DFT results

α-cristobalite SiO2(101) with 4.9 single silanols per nm², band of the Mo-Cl stretch of Cl bonded to Mo (mixed with the skeletal bend at Mo bonded to Cl and three O; one mode per cell) at the reacting site after the step O-SiMe3* + MoO2Cl2 → O-MoO2Cl* + SiMe3Cl (earlier: SiMe3(NMe2) binds at O-H and loses NMe2 as HNMe2), 1.6 nm² cell
functional: rev-vdW-DF2
remark: such values missed their lab check in r2SCAN+rVV10; the product may have lower forms; less sure, as it couples to atoms that were held
vibrational frequency in the harmonic approximation: 420 cm-1